DFT results

HfLiSe₂ (P6₃/mmc, no. 194)
functional: r2SCAN
calculated band gap: 0.00 eV

PaPtSn (P-62m)
functional: r2SCAN
magnetic moment: 0.38 μ_B/atom

I₆Li₂Pt (R3̄, no. 148)
functional: r2SCAN+rVV10
V/N: 31.7 Å³/atom

AlAuHf (R3m, no. 160)
functional: r2SCAN
ΔE_f: -0.56 eV/atom

F₂La₂NiO₃ (Cccm, no. 66)
functional: r2SCAN+U
ΔE_f: -3.36 eV/atom

K₆MgSi₈ (R3̄c, no. 167)
functional: HSE06
calculated direct gap E_g^dir: 2.28 eV

Mn₂O₆SrY (P2₁/m, no. 11)
functional: r2SCAN
mass density: 5.73 g/cm^3
E_coh: 5.76 eV/atom
electronic density of states at the Fermi level N(E_F): 0.135 per eV per atom

PdSb₂Y₂ (P6₃mc, no. 186)
functional: r2SCAN+rVV10
ΔE_f: -1.26 eV/atom